Computed values

Formula  Symmetry  Case  Theory  Remark  Result
AlSb  F-43m  (110) antiphase boundary, 2% in-plane biaxial tension (strain)  HSE06 on r²SCAN geometries  not checked against measurements  fault energy 400 mJ/m²
Ag  Fm-3m  extrinsic stacking fault (ESF) on (111)  r2SCAN meta-GGA  not checked against measurements  fault energy 18.9 mJ/m²; fault energy before relaxation 19.1 mJ/m²
Au  Fm-3m  intrinsic-type stacking fault on the (111) plane  RPBE on r²SCAN geometries  -  fault energy 25.1 mJ/m²
GaAs  F-43m  antiphase boundary on (110), after sliding sideways from the ideal structure  r2SCAN meta-GGA  not checked against measurements  fault energy 489 mJ/m²
CdTe  F-43m  (110) antiphase boundary, laterally shifted from the ideal geometry, under 2% biaxial tension in the fault plane  HSE06 on r²SCAN geometries  not checked against measurements  fault energy 946 mJ/m²
AlCo  Pm-3m  (110) antiphase boundary, fault vector 1/2[1-11], slid laterally off the ideal configuration  r2SCAN meta-GGA  this method missed its lab check  fault energy 1241 mJ/m²
I2 stacking fault on (0001) in a random wurtzite Zn0.917Mg0.083O alloy  -  without solute segregation  r2SCAN meta-GGA  this method missed its lab check  fault energy 76.6 mJ/m²
Ge  Fd-3m  (111) coherent twin boundary, p-type, carrier concentration 2×10²⁰ cm⁻³  HSE06 on r²SCAN geometries  not checked against measurements; the cell has little or no gap  fault energy 30.1 mJ/m²
InSb  F-43m  extrinsic stacking fault (ESF) on (111)  LDA on r²SCAN geometries  not checked against measurements  fault energy 37.4 mJ/m²
(111) intrinsic stacking fault in a random fcc Cu0.75Pd0.25 alloy  -  without solute segregation  RPBE on r²SCAN geometries  the same calculation in r2SCAN missed its lab check  fault energy 46.9 mJ/m²
Ru  Fm-3m  intrinsic-type stacking fault on the (111) plane, 3% compressive strain normal to the plane, including the work done against the constant normal stress  RPBE on r²SCAN geometries  not checked against measurements  fault energy -754 mJ/m²
AlAs  F-43m  extrinsic stacking fault (ESF) on (111)  HSE06 on r²SCAN geometries  not checked against measurements  fault energy 21.1 mJ/m²
BN  P63mc  (11-20) IDB*  PBEsol on r²SCAN geometries  not checked against measurements  fault energy 941 mJ/m²
InP  F-43m  (111) coherent twin boundary, rotation twin, p = 10×10²⁰ cm⁻³  PBEsol on r²SCAN geometries  not checked against measurements  fault energy 9.5 mJ/m²
OZn  P63mc  (10-10) IDB*, 3% tensile strain normal to the plane, including the work done against the constant normal stress  r2SCAN meta-GGA  not checked against measurements  fault energy 130 mJ/m²
InN  P63mc  (0001) I1 intrinsic stacking fault  HSE06 on r²SCAN geometries  not checked against measurements  fault energy 50.7 mJ/m²
CSi  P63mc  (2,4) single Shockley-type stacking fault on (0001), 6H stacking, Zhdanov indices ordered towards the Si-face side  LDA on r²SCAN geometries  -  fault energy 3.0 mJ/m²
Si  Fd-3m  intrinsic-type stacking fault on the (111) plane, ε∥ = −2% (biaxial, in-plane, tension positive)  PBEsol on r²SCAN geometries  not checked against measurements  fault energy 10.2 mJ/m²
GaP  P63mc  I2 stacking fault on (0001)  r²SCAN with an RPA correction  -  fault energy -47.8 mJ/m²
I2 stacking fault on (0001) in a random wurtzite Ga0.5In0.5N alloy  -  without solute segregation  PBEsol on r²SCAN geometries  the same calculation in r2SCAN missed its lab check; probably too high, by a chance of its cells  fault energy 65.3 mJ/m²
Si2V  P6222  (0001)-plane stacking fault, one half-crystal displaced by 1/6[2-1-10] relative to the other  PBEsol on r²SCAN geometries  the same calculation in r2SCAN missed its lab check  fault energy 330 mJ/m²
AlRh  Pm-3m  (110) antiphase boundary, 1/2[1-11] shift plus lateral slip off the ideal position, compressed 3% perpendicular to the plane, including work done against that constant load  PBEsol on r²SCAN geometries  the same calculation in r2SCAN missed its lab check  fault energy 925 mJ/m²
(111) intrinsic SF in a zincblende Zn0.75Cd0.25Se mixed crystal with randomly distributed alloy atoms  -  without solute segregation  PBEsol on r²SCAN geometries  the same calculation in r2SCAN missed its lab check  fault energy 13.3 mJ/m²
the intrinsic stacking fault on (111) in a random zinc-blende Ga0.833In0.167As alloy  -  without segregation  r2SCAN meta-GGA  this method missed its lab check  fault energy 46.0 mJ/m²